Task: estimate the HSE06 result for a Mg monovacancy next to a Li dopant on a Mg site in magnesia (MgO) (charge -1, spin 1, about C2v symmetry, nucleus: Mg with 6 O at 2.03 to 2.15 Å, 2.1 Å from the atom with the most spin, mean of 2 alike) (remark: the isotropic part lacks core polarization).
Answer: ²⁵Mg principal hyperfine coupling constant of smallest magnitude 0.98 MHz, ²⁵Mg HFC principal component Aii (middle in magnitude) 1.40 MHz and ²⁵Mg HFC principal component Aii (largest in magnitude) 1.42 MHz

Task: estimate the r2SCAN + T-matrix and Boltzmann transport result for As on O's site in monoclinic HfO2 in P21/c (threefold O site, charge +1, As relaxed off the site, like an interstitial beside a vacancy, no free-carrier scattering, 1e20 defects/cm³, averaged over directions) (remark: this method missed its lab check on dopants that give free carriers; the defect's scattering is probably a little low; the host's anharmonic force constants fit less well than usual).
Answer: lattice thermal conductivity κL at 300 K for a boundary mean free path of 20 nm 4.34 W/(m K), lattice thermal conductivity κL at 300 K for a boundary mean free path of 100 nm 6.13 W/(m K) and lattice thermal conductivity κL at 300 K for a boundary mean free path of 1000 nm 8.23 W/(m K)

Q: What does rev-vdW-DF2 give for adsorbed SiH2CH3 on the silicon-terminated (111) surface of C54-phase TiSi2 already bearing 5.9 iodine adatoms per square nanometer (1.36 nm² cell) (remark: the surface itself rearranges; the layer has a lower arrangement that the search missed)?
A: The net adsorbate charge (Bader partitioning of the electron density) is 0.12 e, the adsorption-induced work function change is -0.23 eV and the highest-frequency harmonic mode of the adsorbate is 3045 1/cm.

Q: What does HSE06 give for a Mg dopant on a Ti site next to a F dopant on an O site in rutile titania in P4_2/mnm, tetragonal (charge 0, spin 1/2, about C1 symmetry, nucleus: O with 1 Mg at 2.06 Å and 2 Ti at 2.06 to 2.11 Å, with the most spin) (remark: this charge is never the stable one)?
A: The l = 1 component of the spin population in the atom's PAW sphere is 0.702 electrons.

Q: What does r2SCAN+rVV10//rev-vdW-DF2 give for the SiHI2–H bond-breaking step SiH2I2* → SiHI2* + H* on Si-terminated NbSi2(10-12) with 7.8 CH3O nm⁻² preadsorbed (1.53 nm² cell) (remark: the same calculation in rev-vdW-DF2 missed its lab check on clean surfaces' barriers; the barrier may be too high, as the path starts above the reactants' lowest state; the surface itself rearranges; the layer rearranges into a higher form than its reference, and a lower one may exist; the barrier may be too low, as DFT didn't follow the whole path)?
A: The ETS − E(gas-phase reactant) is 1.23 eV.

Q: What does r2SCAN give for a C dopant on an O site in hexagonal lanthana in P-3m1, trigonal (net spin 2 μB at charge +2 and 1 μB at charge +1) (remark: one charge is never the lowest (negative U); such energies were too low in their lab check)?
A: The classical (Franck-Condon) emission energy for radiative electron capture at charge +2 is 0.99 eV and the vertical photoionisation energy for electron release from charge state +1 is 2.91 eV.

Q: What does HSE06 give for a N dopant on an O site next to a Cl dopant on an O site in baddeleyite (zirconium dioxide) (charge -1, spin 1/2, on the O site with 4 Zr at a mean 2.21 Å and the O site with 3 Zr at a mean 2.09 Å, about C1 symmetry, nucleus: Zr with 7 O at 2.06 to 2.30 Å, 5.56 Å from the atom with the most spin) (remark: not checked against measurements)?
A: The ⁹¹Zr nuclear quadrupole coupling constant (NQCC) is -25.6 MHz and the asymmetry parameter η is 0.35.

Task: estimate the RPBE result for a single V adatom on Rh(111) (remark: the same calculation in r2SCAN+rVV10 missed its lab check on metal adatoms).
Answer: energy change on adsorbing an isolated atom on the surface (negative if bound) -4.816 eV

Task: estimate the ωB97M-V//ωB97X-D3(BJ) result for the gas-phase dissociation P(OH)(OiPr)2⁻ (in loosely held pieces) → P(OH)(OiPr)⁻ (as loosely held pieces) + OiPr (remark: not checked against measurements; a ground state's spin is unsure).
Answer: dissociation energy at 0 K 3.60 eV

Task: estimate the r2SCAN with HSE06 band edges + a polaron self-interaction correction result for Na on Al's site in InAl3P4 in P-43m (an ordered alloy, in the growth that favours it most, with chemical potentials relative to the elements of -0.77 eV for Na and -1.24 eV for Al) (remark: not checked against measurements).
Answer: charge-state -1 formation energy (EF at the VB maximum) 3.73 eV

Task: estimate the HSE06 result for an interstitial Ta atom in gallium(III) arsenide (GaAs) (charge +2, spin 3/2, about Td symmetry, nucleus: Ga with 4 As at 2.45 to 2.46 Å, 8.39 Å from the atom with the most spin, mean of 24 alike) (remark: the isotropic part lacks core polarization).
Answer: gallium-69 contact hyperfine constant 1.07 MHz and ⁶⁹Ga anisotropic hyperfine parameter b (A∥ = a + 2b) 0.11 MHz

Q: What does r2SCAN give for an In atom (neighbours O at 2.03, 2.04, 2.04 and 2.08 Å; H at 2.20 Å; nearest metal Zn at 3.08 Å; 2.2 Å from the defect) at interstitial H (charge 0; as H on metal; nearest metals Zn at 1.8 Å, In at 2.2 Å, In at 2.8 Å, In at 3.0 Å and Zn at 3.1 Å) in amorphous In-Zn mixed oxide with a molar In-to-Zn ratio of 5:1 (remark: a learned potential made the glass; the structure isn't a minimum in HSE06; this form is never the stable one in HSE06)?
A: The integrated s spin density within the atom's PAW sphere is -0.008 electrons, the p contribution to the atom's net spin in its projector augmented-wave (PAW) sphere is -0.009 electrons and the d contribution to the atomic spin moment inside the PAW sphere is 0.006 electrons.

Task: estimate the CCSD(T)//ωB97X-D3(BJ) result for the gas-phase DI process e⁻ + Mn(OH)(CO)3 → 2e⁻ + Mn(OH)(CO)2⁺ + CO (remark: not checked against measurements; a large triples correction).
Answer: thermochemical reaction threshold ΔE(0 K) 8.04 eV

Task: estimate the r2SCAN result for a Zn atom (bonded to 5 O; to 6 O without the defect; 2.36 Å from the defect) at an O vacancy holding one H (charge +1; as H on metal; the missing O was bonded to 4 Zn; nearest metals Zn at 1.8 Å, Zn at 1.8 Å, Zn at 2.0 Å, Zn at 2.4 Å and Zn at 3.1 Å) in amorphous In-Zn oxide (In:Zn = 1:2) (remark: not checked against measurements; a learned potential made the glass; without the cell's charged background, about 0.2 eV higher per unit of positive charge; with the core hole its sign may differ).
Answer: initial-state Zn 1s core-level binding energy shift relative to the Zn average in the defect-free film 0.20 eV and change in the atom's initial-state Zn 1s binding energy on introducing the defect 0.24 eV

Task: estimate the B3LYP-D4/C-PCM result for the second intermediate in the aqueous cleavage of the Si-N bond of Si(NHSiH3)2(NH2)-NHSiH3 (a cluster model of silicon nitride) by F⁻ with NH4⁺ (3 further explicit waters, etchant at 1 mol/L, its parts already together, associative path; at this point: adduct).
Answer: d(Si–N) for the bond to the leaving group 1.778 angstrom, silicon–fluorine distance in the new bond 1.830 angstrom and new bond–leaving group bond angle 85 degrees

Task: estimate the r2SCAN result for Cl_O in amorphous In-Zn oxide (In:Zn = 1:3) (remark: a learned potential made the glass; not checked against measurements; some of the neutral vacancies are shallow in r2SCAN, and may ionise in a larger cell).
Answer: standard deviation over sites of the Fermi level, counted upwards from the conduction band minimum, at which the ion takes two electrons and parts into a neutral O vacancy and a distant ion (charge +1) 0.26 eV

Task: estimate the PW6B95-D3(BJ)//ωB97X-D3(BJ) result for the gas-phase reaction WOFI3 + HI → WOI4 + HF (remark: the same calculation in ωB97M-V missed its lab check on transition metals' reaction enthalpies).
Answer: ΔHr(T = 298 K) 15.0 kJ mol⁻¹

Task: estimate the binary-encounter-Bethe (BEB) theory on G0W0 levels//ωB97X-D3(BJ) result for gaseous TeCl(SH) (name: chloro(sulfanyl)tellurium) (remark: not checked against measurements).
Answer: electron-impact total ionization cross section (TICS) at 10 eV 0.362 Å², electron-impact total ionization cross section (TICS) at 12 eV 1.25 Å², electron-impact total ionization cross section (TICS) at 15 eV 3.40 Å², electron-impact total ionization cross section (TICS) at 20 eV 6.70 Å², electron-impact total ionization cross section (TICS) at 30 eV 10.7 Å² and electron-impact total ionization cross section (TICS) at 50 eV 13.1 Å²

Task: estimate the PBEsol on HSE06 geometries result for a Ga monovacancy next to an O dopant on a P site in gallium(III) phosphide (GaP) (charge -1, spin 1/2, about C1 symmetry, nucleus: Ga with 4 P at 2.33 to 2.38 Å, 2.33 Å from the atom with the most spin) (remark: the isotropic part lacks core polarization).
Answer: gallium-69 contact hyperfine constant -18.0 MHz and ⁶⁹Ga anisotropic hyperfine parameter b (A∥ = a + 2b) 1.74 MHz

Q: What does binary-encounter-Bethe (BEB) theory on G0W0 levels//ωB97X-D3(BJ) give for gaseous VH4 (name: vanadium tetrahydride) (remark: not checked against measurements)?
A: The electron-impact total ionization cross section (TICS) at 10 eV is 0.00233 Å², the electron-impact total ionization cross section (TICS) at 12 eV is 0.149 Å², the electron-impact total ionization cross section (TICS) at 15 eV is 1.18 Å², the electron-impact total ionization cross section (TICS) at 20 eV is 2.72 Å², the electron-impact total ionization cross section (TICS) at 30 eV is 4.52 Å² and the electron-impact total ionization cross section (TICS) at 50 eV is 5.70 Å².

Q: What does HSE06 give for Zn on Si's site near the interface of pseudomorphic Si0.75Ge0.25 on Si(001) (2.0 Å into the Si from interface 1, at a site bonded to 4 Si) (remark: one site in one model; this method missed its lab check)?
A: The vertical transition level relative to the valence band maximum of Si0.75Ge0.25, q = 0 → -1 is 0.11 eV, the Franck-Condon shift in the final state of the 0 → -1 charge transition is 0.07 eV, the vertical transition level relative to the valence band maximum of Si0.75Ge0.25, q = -1 → 0 is -0.02 eV, the Franck-Condon shift in the final state of the -1 → 0 charge transition is 0.05 eV and the mass-weighted distortion ΔQ (0/-1) is 1.7 amu^½ Å.

Q: What does HSE06-D3(BJ) give for the band of the symmetric Si-C stretch of CH3 bonded to Si (one mode per cell) at the reacting site after the step O-H* + SiMe3Cl → O-SiMe3* + HCl on (0001)-oriented α-Al2O3 with a hydroxylated surface (15.3 bridging OH sites/nm²) (1.4 nm² cell) (remark: such values missed their lab check in r2SCAN+rVV10; the product may have lower forms; less sure, as it couples to atoms that were held)?
A: The harmonic frequency is 649 1/cm.

Task: estimate the PBEsol on r2SCAN geometries result for Ni migration by the interstitial mechanism in Hf in P63/mmc (remark: the same calculation in r2SCAN missed its lab check; a lower path may be missing).
Answer: maximum saddle-point energy along the path, referenced to the guest atom on a substitutional site 1.07 eV

Task: estimate the r2SCAN+rVV10 result for a (001)-oriented ferroelectric PbTiO3 film (P4mm) sandwiched between short-circuited cobalt-terminated CoAl(001) electrodes (16 cation planes thick, ending in TiO2 below and PbO above, CsCl-type CoAl strained to fit the film, abrupt single-domain model) (remark: not checked against measurements).
Answer: electrode ε2 (lower principal value, matched to film, tensile +) -2.6 % and higher principal misfit strain in the electrode fitted to the film (+ tensile, − compressive) -2.6 %